Computed values

the reaction AlH2* + CuI* → AlH2I* + Cu* on Cu(111) was studied in r²SCAN+rVV10//rev-vdW-DF2 (remark: the same calculation in rev-vdW-DF2 missed its lab check), where its Ea relative to separately adsorbed reactants equals 0.13 eV. the reaction MoF5* + SiCl3* → MoF4* + SiCl3F* on Mo/Si-terminated tetragonal MoSi2(110) was studied in RPBE//rev-vdW-DF2, where its Ea relative to separately adsorbed reactants equals 0.67 eV. Within optB88-vdW//rev-vdW-DF2, the reaction RuCl4* + Si* → RuCl3* + SiCl* on Ru/Si-terminated CsCl-type RuSi(110) precovered with 14.4 Si per nm² (surface cell area 0.97 nm²) (remark: the same calculation in rev-vdW-DF2 missed its lab check on clean surfaces' barriers; the surface itself rearranges; an adsorbed state may be short-lived; only an estimate, as no saddle converged) is found to have an Ea relative to separately adsorbed reactants of 3.03 eV. the surface step N2H4* + I* → NH2NH* + HI* on an Mo(110) slab carrying 5.3 preadsorbed I atoms per nm² (surface cell area 1.12 nm²) was studied in optB88-vdW//rev-vdW-DF2 (remark: the same calculation in rev-vdW-DF2 missed its lab check on clean surfaces' barriers; the layer rearranges into a higher form than its reference, and a lower one may exist; the barrier may be too high, as the path starts above the reactants' lowest state), where its Ea relative to separately adsorbed reactants equals 1.68 eV. Within optB88-vdW//rev-vdW-DF2, the SiF* + H* → HF* + Si* step on the Co/Si-terminated (110) facet of CoSi2 (remark: the same calculation in rev-vdW-DF2 missed its lab check) is found to have an Ea relative to separately adsorbed reactants of 2.39 eV. Within optB88-vdW//rev-vdW-DF2, the elementary step Rh(CH2CHCH2)3* + O* → Rh(CH2CHCH2)2(CH2CHCH)* + OH* on Rh(111) (remark: the same calculation in rev-vdW-DF2 missed its lab check; a lower path, on which other bonds change too, may exist; the barrier may be far too high, as the path may not begin at the reactant's lowest pose) is found to have an Ea relative to separately adsorbed reactants of 1.26 eV. Within r²SCAN+rVV10//rev-vdW-DF2, the reaction MoF6* + H* → MoF5* + HF* on Si-terminated Mo3Si(110) precovered with 14.8 H per nm² (surface cell area 1.35 nm²) (remark: the same calculation in rev-vdW-DF2 missed its lab check on clean surfaces' barriers; the layer rearranges into a higher form than its reference, and a lower one may exist) is found to have an Ea relative to separately adsorbed reactants of 2.07 eV and a coverage-induced shift of the transition-state energy from its clean-surface value, both relative to the gas phase of 0.18 eV. the reaction Al(N(CH3)2)* + H* → Al* + HN(CH3)2* on Al/Cu-terminated θ-CuAl2(101) was studied in RPBE//rev-vdW-DF2 (remark: the saddle is only one stage's, and another may be higher; DFT didn't follow the whole path), where its Ea relative to separately adsorbed reactants equals 1.18 eV. Within rev-vdW-DF2, the reaction SiH4* + F* → SiH3* + HF* on Si/Ti-terminated C54-TiSi2(131) (axes a < b < c) (remark: this method missed its lab check; a lower path, on which other bonds change too, may exist) is found to have an Ea relative to separately adsorbed reactants of 1.87 eV. Within RPBE//rev-vdW-DF2, H abstraction from HCOOH* by Me-amd* yielding HCOO* and HMe-amd* on the (0001) surface of cobalt (HMe-amd: N,N'-dimethylacetamidine, Me-amd: N,N'-dimethylacetamidinate) is found to have an Ea relative to separately adsorbed reactants of 0.41 eV. the surface step RuOF4* + Al* → RuOF3* + AlF* on an Ru(0001) slab carrying 13.8 preadsorbed Al atoms per nm² (surface cell area 1.02 nm²) was studied in r²SCAN+rVV10//rev-vdW-DF2 (remark: the same calculation in rev-vdW-DF2 missed its lab check on clean surfaces' barriers; an adsorbed state may be short-lived; it may split as it lands; the surface itself rearranges; the barrier may be too high, as the path starts above the reactants' lowest state; the barrier may be too low, as DFT didn't follow the whole path), where its Ea relative to separately adsorbed reactants equals 2.10 eV. Within r²SCAN+rVV10//rev-vdW-DF2, the reaction ZrF4* + AlI3* → AlFI3* + ZrF3* on Al-terminated D023-ZrAl3(110) (remark: the same calculation in rev-vdW-DF2 missed its lab check; close to its periodic image, so may depend on the cell's size; further bonds break past the saddle; the top lies below the separated reactants or products) is found to have an Ea relative to separately adsorbed reactants of 1.33 eV. H2O_ad + O_ad → 2 OH_ad on the mixed Al–Ru termination of RuAl(110) was studied in RPBE//rev-vdW-DF2, where its Ea relative to separately adsorbed reactants equals 0.48 eV. Within optB88-vdW//rev-vdW-DF2, the hydrogenation of hfac* by CH3OH* to hfacH* and CH3O* on Ir(100) (Hhfac: hexafluoroacetylacetone (enol), hfac: hexafluoroacetylacetonate) (remark: the same calculation in rev-vdW-DF2 missed its lab check) is found to have an Ea relative to separately adsorbed reactants of 0.38 eV. the reaction Al(CH3)3F* + WF5* → Al(CH3)2F* + W(CH3)F5* on W(110) was studied in r²SCAN+rVV10//rev-vdW-DF2 (remark: the same calculation in rev-vdW-DF2 missed its lab check; a pose with a barely broken bond is lower; a lower path, on which other bonds change too, may exist; the path's real top is probably higher; a lower minimum lies just before the saddle; only an estimate, as no saddle converged; further bonds break past the saddle), where its Ea relative to separately adsorbed reactants equals 0.74 eV. the elementary step Hf(NH)I3* + H* → Hf(NH)I2* + HI* on Hf/N-terminated HfN(100) was studied in RPBE//rev-vdW-DF2 (remark: freeing the products takes more than this barrier; a reactant or product has no intact minimum), where its Ea relative to separately adsorbed reactants equals 2.97 eV. the reaction ZrF4* + Si* → ZrF3* + SiF* on Si-terminated ZrSi2(021) (axes c < a < b) was studied in rev-vdW-DF2 (remark: this method missed its lab check; the saddle is only one stage's, and another may be higher; DFT didn't follow the whole path), where its Ea relative to separately adsorbed reactants equals 0.71 eV. the Langmuir–Hinshelwood step WCl6* + Si* → WCl5* + SiCl* on Si-precovered (14.5 Si per nm²), Si-terminated tetragonal WSi2(112) (surface cell area 1.24 nm²) was studied in optB88-vdW//rev-vdW-DF2 (remark: the same calculation in rev-vdW-DF2 missed its lab check on clean surfaces' barriers; the layer rearranges into a lower form than its reference; an adsorbed state may be short-lived; the surface itself rearranges; the search may have missed a lower arrangement of the layer), where its Ea relative to separately adsorbed reactants equals 1.08 eV. the reaction Al(CH3CH(CH2)CH3)3Cl* + Ni(tmeda)Cl* → Ni(CH3CH(CH2)CH3)(tmeda)Cl* + Al(CH3CH(CH2)CH3)2Cl* on Al-terminated NiAl(100) (tmeda: tetramethylethylenediamine) was studied in rev-vdW-DF2 (remark: this method missed its lab check; close to its periodic image, so may depend on the cell's size; only an estimate, as no saddle converged), where its Ea relative to separately adsorbed reactants equals 2.75 eV. the reaction Si3H8* + Cl* → SiH3SiH2SiH2* + HCl* on Si-terminated NiSi2(111) precovered with 8.7 Cl per nm² (1.15 nm² cell) was studied in rev-vdW-DF2 (remark: this method missed its lab check on clean surfaces' barriers; the surface itself rearranges; the layer rearranges into a higher form than its reference, and a lower one may exist; the barrier may be too high, as the path starts above the reactants' lowest state; only an estimate, as no saddle converged), where its Ea relative to separately adsorbed reactants equals 2.43 eV and its activation energy of the reverse reaction from the separately adsorbed products equals 1.79 eV. Within r²SCAN+rVV10//rev-vdW-DF2, the formation of Al(N(CH3)2)2Cl* and NiCl* from Al(N(CH3)2)2* and NiCl2* on the Al termination of Ni2Al3(10-11) (remark: the same calculation in rev-vdW-DF2 missed its lab check) is found to have an Ea relative to separately adsorbed reactants of 0.76 eV. the reaction TaI5* + H* → TaI4* + HI* on Si-terminated TaSi2(10-12) precovered with 13.8 H per nm² (surface cell area 1.53 nm²) was studied in r²SCAN+rVV10//rev-vdW-DF2 (remark: the same calculation in rev-vdW-DF2 missed its lab check on clean surfaces' barriers; the surface itself rearranges; the layer rearranges into a higher form than its reference, and a lower one may exist; only an estimate, as no saddle converged), where its Ea relative to separately adsorbed reactants equals 1.95 eV. the reaction Ta(CH3O)N* + H* → TaN* + CH3OH* on N-terminated ε-TaN(10-11) was studied in r²SCAN+rVV10//rev-vdW-DF2 (remark: the same calculation in rev-vdW-DF2 missed its lab check; a much lower path may exist), where its Ea relative to separately adsorbed reactants equals 3.19 eV. the elementary step Ni(CH3)Cl* + H* → NiCl* + CH4* on Ni(111) was studied in optB88-vdW//rev-vdW-DF2 (remark: the same calculation in rev-vdW-DF2 missed its lab check; the saddle is only one stage's, and another may be higher; DFT didn't follow the whole path), where its Ea relative to separately adsorbed reactants equals 0.55 eV.